Computed values

With DFT-PBEsol, we obtain for a neutral Cu interstitial in WO3 (Pm-3m) (32-atom cell) a computed gap between filled and empty levels of 0.000 eV.

With r²SCAN+SOC, we obtain for Th4AsP3Te4 (I-42m) a volume of 26.9 Å³/atom.

Calculations on the (11-20) surface of GaAlN2 (P3m1) (7.9 Å film) with DFT-PBE yield a computed smallest direct gap of 2.039 eV.

Calculations on the (010) surface of W3Ag2 (Fmmm) (6.7 Å film) with AM05 yield a density of states within about 0.2 eV of the Fermi level of 0.603 states/eV per atom.

When bulk Ga2O3 (β, C2/m) is measured, the smallest direct gap is 4.9 eV (ARPES). Calculations on the (001) surface of β-Ga2O3 (C2/m) (11.4 Å film) with HSE06@PBE yield a computed smallest direct gap of 2.632 eV.

Calculations on TaWCo3Cu (R3m) with DFT (LDA) yield a density of states within about 0.4 eV of the Fermi level of 1.319 states/eV per atom.

With DFT-PBE, we obtain for intermetallic TaMo (0 1 0) (Cmmm) (thickness t = 11.7 Å) a density of states within about 0.2 eV of the Fermi level of 0.831 states/eV per atom.

Calculations on the tantalum niobium nitride TaNbN2 (P-6m2) with PET-OMAD-S (machine-learned potential) yield an energy of formation of -1.32 eV/atom.

Calculations on intermetallic Fe4Ni (I4/m) with DFT-PBEsol yield a density of states within about 0.2 eV of the Fermi level of 1.033 states/eV per atom, a spin polarisation near the Fermi level of -36.02 % and a largest spin moment on one atom of 2.478 μB.

Calculations on an iron atom occupying an aluminum lattice site (Fe(Al)) in In2AlPAs2 (Cm) (Fe doping level: 25%) with DFT-HSE06 yield a computed widest gap near the Fermi level of 0.874 eV, a computed gap between filled and empty levels of 0.874 eV, a net spin moment of the cell of 5 μB and a largest spin moment on one atom of 3.754 μB.

Calculations on a sheet of gallium sulfide GaS with PBE+D3(BJ) yield an ionization energy of 6.25 eV.

Calculations on the (1 0 0) facet of manganese vanadium oxide MnVO4 (Cmmm) (thickness t = 9.4 Å) with RPBE yield a net moment of 0.67 μB/atom.

As measured, MgO (Fm-3m) has an electron affinity of 1 eV. Calculations on rock-salt MgO (1 1 0) (thickness t = 15.0 Å) with PBE0@PBE yield an electron affinity of 1.99 eV.

With DFT (LDA), we obtain for the (001) surface of Ti3GaAl2 (P2/m) (13.9 Å film) a density of states within about 0.2 eV of the Fermi level of 1.113 states/eV per atom.

With LDA (VWN), we obtain for a sheet of HfSTe (P3m1) (3 layers) a density of states within about 0.2 eV of the Fermi level of 0.246 states/eV per atom.

Calculations on the bismuth antimonide Bi5Sb3 (R3m) with DFT-PBE yield a computed gap between filled and empty levels of 0.000 eV.